Computed values

At the r²SCAN+U+rVV10 shifted to the HSE06 gap level, orthorhombic Cl2CrFeO2 (Pmm2) shows a refractive index for 589 nm light polarised parallel to the a-axis of 2.23, a refractive index n_b at 589 nm of 2.14 and an index of refraction along c at a wavelength of 589 nm of 2.12.
According to r²SCAN+rVV10 shifted to the HSE06 gap, triclinic In2MnS3Se (P1) has a n (λ = 589 nm, E at 53° to c) of 2.55, a refractive index n at 37° from [010] (λ = 589 nm) of 2.58 and a n (λ = 589 nm, E at 38° to c) of 2.60.
According to r²SCAN shifted to the HSE06 gap, orthorhombic BO6Sc3 (Cmc21) has a refractive index for 589 nm light polarised parallel to the a-axis of 2.02, a refractive index n_b at 589 nm of 1.98 and an index of refraction along c at a wavelength of 589 nm of 2.02.
At the r²SCAN+rVV10 shifted to the HSE06 gap level, FrRb2Ag3As2 (R-3m) shows a n_⊥c (λ = 589 nm) of 3.43 and an index of refraction along c at a wavelength of 589 nm of 3.20.
According to r²SCAN+rVV10 shifted to the HSE06 gap, Sr2MnTe3 (Pnma) has a refractive index for 589 nm light polarised parallel to the a-axis of 2.78, a refractive index n_b at 589 nm of 2.77 and an index of refraction along c at a wavelength of 589 nm of 2.79.
According to r²SCAN shifted to the HSE06 gap, tetragonal Cr12Ga2S24Zn3 (I-4m2) has a n_⊥c (λ = 589 nm) of 3.26 and an index of refraction along c at a wavelength of 589 nm of 3.21.
At the r²SCAN+rVV10 shifted to the HSE06 gap level, tetragonal gallium sesquitelluride (I41md) shows a n_⊥c (λ = 589 nm) of 3.17 and an index of refraction along c at a wavelength of 589 nm of 3.01.
According to r²SCAN shifted to the HSE06 gap, ScPaV2O8 (I-4) has a n_⊥c (λ = 589 nm) of 2.69 and an index of refraction along c at a wavelength of 589 nm of 2.75.
At the r²SCAN shifted to the HSE06 gap level, monoclinic OsP4Ru (P2/m) shows a refractive index n_b at 589 nm of 4.10, a n (λ = 589 nm, E at 41° to c) of 4.63 and a refractive index at 589 nm in a direction 41° from the a axis of 4.78.
According to r²SCAN+U shifted to the HSE06 gap, tetragonal magnesium manganese(III) oxide has a n_⊥c (λ = 589 nm) of 2.17 and an index of refraction along c at a wavelength of 589 nm of 1.88.
According to r²SCAN shifted to the HSE06 gap, monoclinic Ag2S3Si (Cc) has a refractive index at 589 nm in a direction 14° from the a axis of 2.56, a n (λ = 589 nm, E at 28° to c) of 2.60 and a refractive index n_b at 589 nm of 2.63.
At the r²SCAN+rVV10 shifted to the HSE06 gap level, monoclinic Ba2ClP7 (P21/m) shows a n (λ = 589 nm, E at 21° to c) of 2.82, a refractive index at 589 nm in a direction 27° from the a axis of 2.87 and a refractive index n_b at 589 nm of 2.95.
At the r²SCAN+rVV10 shifted to the HSE06 gap level, tetragonal O5Pb2Ru (I4mm) shows a n_⊥c (λ = 589 nm) of 2.67 and an index of refraction along c at a wavelength of 589 nm of 2.51.
At the r²SCAN+rVV10 shifted to the HSE06 gap level, triclinic C7H9CuNO7P2 (P-1) shows a refractive index at 589 nm in a direction 43° from the a axis of 1.68, a refractive index n at 25° from [010] (λ = 589 nm) of 1.82 and a n (λ = 589 nm, E at 29° to c) of 1.84.
According to r²SCAN+rVV10 shifted to the HSE06 gap, Ca(H2SO4)2(HSO4)2 (P-1) has a n (λ = 589 nm, E at 49° to c) of 1.50, a refractive index n at 8° from [010] (λ = 589 nm) of 1.55 and a refractive index at 589 nm in a direction 36° from the a axis of 1.57.
At the r²SCAN shifted to the HSE06 gap level, NaCoIO6 (P312) shows a n_⊥c (λ = 589 nm) of 2.24 and an index of refraction along c at a wavelength of 589 nm of 1.93.
According to r²SCAN shifted to the HSE06 gap, orthorhombic CaKO9P3 (Pnma) has a refractive index for 589 nm light polarised parallel to the a-axis of 1.51, a refractive index n_b at 589 nm of 1.49 and an index of refraction along c at a wavelength of 589 nm of 1.50.
According to r²SCAN+rVV10 shifted to the HSE06 gap, monoclinic AlCl4HgNa (P21/m) has a refractive index at 589 nm in a direction 17° from the a axis of 1.77, a n (λ = 589 nm, E at 28° to c) of 1.78 and a refractive index n_b at 589 nm of 1.81.
According to r²SCAN shifted to the HSE06 gap, rhombohedral NpO8Pu3Rb4 (R-3m) has a n_⊥c (λ = 589 nm) of 2.84 and an index of refraction along c at a wavelength of 589 nm of 2.17.
According to r²SCAN+U shifted to the HSE06 gap, monoclinic FeLi2O8P2V (P21/m) has a n (λ = 589 nm, E at 10° to c) of 1.71, a refractive index n_b at 589 nm of 1.72 and a refractive index at 589 nm in a direction 10° from the a axis of 1.74.
At the r²SCAN shifted to the HSE06 gap level, trigonal BaBiO6Ru (P312) shows a n_⊥c (λ = 589 nm) of 3.03 and an index of refraction along c at a wavelength of 589 nm of 2.23.
According to r²SCAN+U shifted to the HSE06 gap, CrW3(PO4)6 (P1) has a refractive index at 589 nm in a direction 56° from the a axis of 1.81, a refractive index at 589 nm in a direction 41° from the a axis of 1.84 and a refractive index n at 29° from [010] (λ = 589 nm) of 1.89.
According to r²SCAN shifted to the HSE06 gap with spin–orbit coupling, trigonal AtBiSe (P3m1) has a n_⊥c (λ = 589 nm) of 3.78 and an index of refraction along c at a wavelength of 589 nm of 4.10.
According to r²SCAN shifted to the HSE06 gap, monoclinic ClMnS2Sb (C2/m) has a n (λ = 589 nm, E at 29° to c) of 2.62, a refractive index at 589 nm in a direction 30° from the a axis of 3.11 and a refractive index n at 3° from [010] (λ = 589 nm) of 3.13.